Calculated properties

gallium phosphide in F-43m, (111) ISF, 10×10²⁰ e⁻/cm³ in the conduction band
functional: PBEsol on r2SCAN geometries
remark: not checked against measurements
fault energy: 24.9 mJ/m²